Computed values

Cl at the S position (Cl_S) (site 6 of 7) in V2W2S7Se (P3m1) (1 of 21 replaced) was studied in HSE06+D3(BJ) (remark: doubtful: it includes the strain energy of another functional's geometry), where its substitution energy equals -0.11 eV.
Sb at the Pd position (Sb_Pd) (site 2 of 2) in AlPd2 (Pnma) (1 of 16 replaced) was studied in r²SCAN-L (remark: doubtful: it includes the strain energy of another functional's geometry), where its substitution energy equals 1.55 eV.
Within optB88-vdW, Cl at the Se position (Cl_Se) (site 2 of 4) in GaInSe2 (P-6m2) (1 of 24 replaced) (remark: doubtful: it includes the strain energy of another functional's geometry) is found to have a substitution energy of 0.18 eV.
Within r2SCAN meta-GGA, Nb at the Si position (Nb_Si) in tetragonal diplatinum silicide (1 of 8 replaced) is found to have a substitution energy of 1.82 eV.
Within PET-OMat-S (machine-learned potential), Sn at the Al position (Sn_Al) (site 3 of 3) in AlGaAs2 (P3m1) (1 of 9 replaced) is found to have a substitution energy of 1.28 eV.
Within SG4, Ag at the Pt position (Ag_Pt) in Cu6Pt (R-3m) (1 of 4 replaced) (remark: doubtful: it includes the strain energy of another functional's geometry) is found to have a substitution energy of 0.81 eV.
Within HSE06 hybrid DFT, Sr at the Ca position (Sr_Ca) in NiCaAsN (P4/nmm) (1 of 8 replaced) is found to have a substitution energy of 0.24 eV.
Within HSE06 hybrid DFT, Bi at the P position (Bi_P) (site 1 of 4) in β-zinc diphosphide (P2_1/c) (1 of 32 replaced) (remark: doubtful: the cell isn't fully relaxed) is found to have a substitution energy of 1.88 eV.
Within SevenNet-0 (machine-learned potential), Au at the Cu position (Au_Cu) in CuCo4Ta (F-43m) (1 of 4 replaced) is found to have a substitution energy of -0.12 eV.
Within HSE06 hybrid DFT, Cl at the O position (Cl_O) (next to 3 Lu) in ScLuLa2O6 (P-6m2) (1 of 24 replaced) (remark: doubtful: two programs disagree under PBEsol) is found to have a substitution energy of 3.63 eV.
Ag at the Mg position (Ag_Mg) in B1 magnesium monoxide (1 of 16 replaced) was studied in GGA-PBEsol, where its substitution energy equals 6.71 eV.
Within SevenNet-0 (machine-learned potential), Zn substituting for Ni in Ca4Ni (R-3m) (1 in 7) is found to have a substitution energy of 0.17 eV.
Within HSE06 hybrid DFT, Ag at the K position (Ag_K) (site 1 of 2) in ZrPbK2Se4 (P2/m) (1 of 8 replaced) (remark: doubtful: it includes the strain energy of another functional's geometry) is found to have a substitution energy of 2.47 eV.
Within r²SCAN+D4, Ga at the Hg position (Ga_Hg) in AlHg2AgTe4 (I-42m) (1 of 8 replaced) (remark: doubtful: it includes the strain energy of another functional's geometry) is found to have a substitution energy of 0.10 eV.
Y at the In position (Y_In) in thortveitite-type indium digermanate (1 of 6 replaced) was studied in r2SCAN meta-GGA, where its substitution energy equals -5.63 eV.
Zn at the In position (Zn_In) in In2AuNi2 (P4/mbm) (1 of 12 replaced) was studied in HSE06 hybrid DFT, where its substitution energy equals 0.40 eV.
V substituting for Y in fergusonite YNbO4 (C2/c) (1 in 8) was studied in GGA-PBEsol, where its substitution energy equals 5.70 eV.
Co at the Pt position (Co_Pt) in AlPdPt2 (P4/mbm) (1 of 16 replaced) was studied in BEEF-vdW (remark: doubtful: it includes the strain energy of another functional's geometry), where its substitution energy equals 0.67 eV.
Within SevenNet-l3i5 (machine-learned potential), Hf at the Nb position (Hf_Nb) in W7Nb (P4/mmm) (1 of 4 replaced) is found to have a substitution energy of 0.07 eV.
Within mBEEF, Cd at the Au position (Cd_Au) in AuSrP (P6_3/mmc) (1 of 8 replaced) (remark: doubtful: it includes the strain energy of another functional's geometry) is found to have a substitution energy of 1.48 eV.
Within r²SCAN+rVV10, Te substituting for Sn in 4H-SnS2 (P63mc) (1 in 18) is found to have a substitution energy of 1.89 eV.
Within r2SCAN meta-GGA, Cu at the Ge position (Cu_Ge) (4-fold site) in trigermanium tetranitride (I4_1/amd) (1 of 12 replaced) is found to have a substitution energy of 4.52 eV.
Within TM, Sn at the Al position (Sn_Al) in AlGa2AsSe3 (Cm) (1 of 6 replaced) (remark: doubtful: it includes the strain energy of another functional's geometry) is found to have a substitution energy of 1.85 eV.
Within PET-OMat-S (machine-learned potential), Si substituting for B (site 2 of 2) in Ca4LuB3O10 (Cm) (1 in 6) is found to have a substitution energy of 1.20 eV.
Within HSE06 hybrid DFT, Ni substituting for V in Mg2VO4 (Fd-3m) (1 in 4) (remark: doubtful: it includes the strain energy of another functional's geometry) is found to have a substitution energy of 5.19 eV.
Y at the La position (Y_La) in Ga3ZnAu4La2 (C222) (1 of 6 replaced) was studied in r2SCAN meta-GGA, where its substitution energy equals 0.43 eV.
Within r2SCAN meta-GGA, Ba substituting for K (6-fold site) in K4PtP2 (R-3m) (1 in 16) is found to have a substitution energy of -1.33 eV.
Zr at the Y position (Zr_Y) in Ga2Co2Y (Cmme) (1 of 6 replaced) was studied in HSE06 hybrid DFT, where its substitution energy equals 0.58 eV.
Within r2SCAN meta-GGA, C at the O position (C_O) (4-fold site) in Nb4BaO6 (Cmmm) (1 of 18 replaced) is found to have a substitution energy of 4.98 eV.
Within r2SCAN meta-GGA, Zr substituting for Ti (site 1 of 2) in Ti2AlC (R3m) (1 in 14) is found to have a substitution energy of 0.43 eV.
Within r2SCAN meta-GGA, Se at the Sb position (Se_Sb) (site 2 of 2) in Ga6P3AsSb2 (P3m1) (1 of 6 replaced) (remark: doubtful) is found to have a substitution energy of -0.33 eV.
Within PET-MAD-S 1.6 (machine-learned potential), Hg at the Ga position (Hg_Ga) (site 7 of 7) in Ga7P4As3 (Cm) (1 of 14 replaced) is found to have a substitution energy of 1.55 eV.